First-principles data

| compound | symmetry | case | theory | result | observed |
|---|---|---|---|---|---|
| Hf6RuAl2 | P-62m | - | r2SCAN meta-GGA | density 11.39 g/cm³; energy above competing phases 43 meV/atom; cohesive energy 6.12 eV/atom; states at Fermi level 0.92 per eV per atom | - |
| Ga4Cu | P4/mmm | - | r2SCAN+rVV10 | density 6.70 g/cm³; energy above competing phases 74 meV/atom; cohesive energy 3.24 eV/atom; states at Fermi level 0.31 per eV per atom | - |
| CuAg7I5Br3 | R3m | - | r2SCAN+rVV10 | density 5.55 g/cm³; energy above competing phases 44 meV/atom; cohesive energy 2.65 eV/atom | - |
| RhAgS2 | R3m | - | r2SCAN meta-GGA | density 6.28 g/cm³; cohesive energy 3.98 eV/atom | - |
| Heusler AlHfNi2 | Fm-3m | - | r2SCAN meta-GGA | density 9.72 g/cm³; energy above competing phases 17 meV/atom; cohesive energy 5.45 eV/atom; states at Fermi level 0.67 per eV per atom | - |
| ReSi2O3(PO4)3 | P-1 | - | r2SCAN+rVV10 | density 3.48 g/cm³; energy above competing phases 4 meV/atom; cohesive energy 5.78 eV/atom | - |
| cubic perovskite Rh3YB | - | - | r2SCAN meta-GGA | density 9.31 g/cm³; energy above competing phases -52 meV/atom; cohesive energy 6.14 eV/atom; states at Fermi level 0.58 per eV per atom | - |
| CrNi2LiO4 | I4/mmm | - | r2SCAN+U | density 5.64 g/cm³; energy above competing phases 34 meV/atom | - |
| BiSbO4 | P2/c | - | r2SCAN meta-GGA | density 8.04 g/cm³; energy above competing phases 66 meV/atom; cohesive energy 4.15 eV/atom | - |
| W2BaTeO9 | P21 | - | r2SCAN meta-GGA | density 7.02 g/cm³; energy above competing phases 8 meV/atom; cohesive energy 5.81 eV/atom | - |
| Be3As2 | Pn-3m | - | r2SCAN+rVV10 | density 4.01 g/cm³; energy above competing phases 192 meV/atom; cohesive energy 3.54 eV/atom | - |
| tetragonal NbO5P | - | - | r2SCAN+rVV10 | density 4.10 g/cm³; energy above competing phases -51 meV/atom; cohesive energy 6.24 eV/atom | - |
| PdNaH2 | R-3m | - | r2SCAN meta-GGA | density 4.83 g/cm³; energy above competing phases 210 meV/atom; cohesive energy 2.55 eV/atom; states at Fermi level 0.11 per eV per atom | - |
| Pt5Pd3P | Cmcm | ISPIN = 1 | r2SCAN meta-GGA | density 16.34 g/cm³; cohesive energy 5.11 eV/atom; states at Fermi level 0.842 per eV per atom | - |
| NbScS4 | P2 | - | r2SCAN meta-GGA | density 3.29 g/cm³; energy above competing phases 53 meV/atom; cohesive energy 5.19 eV/atom | - |
| La4BiO9S3H | Pc | - | r2SCAN meta-GGA | density 5.73 g/cm³; energy above competing phases 32 meV/atom; cohesive energy 5.65 eV/atom | - |
| chalcopyrite CdSiP2 | - | - | r2SCAN+rVV10 | density 3.99 g/cm³; energy above competing phases -121 meV/atom; cohesive energy 3.59 eV/atom | density 4 g/cm³ (chalcopyrite) |
| YKGe4 | P-3m1 | - | r2SCAN meta-GGA | density 4.69 g/cm³; cohesive energy 3.84 eV/atom; states at Fermi level 0.107 per eV per atom | - |
| GaOF | Pmn21 | - | r2SCAN meta-GGA | density 5.53 g/cm³; energy above competing phases 37 meV/atom; cohesive energy 4.60 eV/atom | - |
| LiWO3(OH)·H2O | P21 | - | r2SCAN+rVV10 | density 4.81 g/cm³; energy above competing phases 39 meV/atom; cohesive energy 4.89 eV/atom | - |
| PdAgRb2Cl5 | P4/mmm | - | r2SCAN meta-GGA | density 3.63 g/cm³; energy above competing phases 9 meV/atom; cohesive energy 3.06 eV/atom | - |
| Ca3CCl | P3m1 | - | r2SCAN meta-GGA | density 2.19 g/cm³; states at Fermi level 0.444 per eV per atom | - |
| KRbCl2F2 | I4mm | - | r2SCAN+rVV10 | density 2.85 g/cm³; cohesive energy 3.09 eV/atom | - |
| Pt2RhTa | Pmmn | - | DFT (PBE) | density 18.04 g/cm³; energy above competing phases -18 meV/atom; cohesive energy 6.93 eV/atom; states at Fermi level 0.36 per eV per atom | - |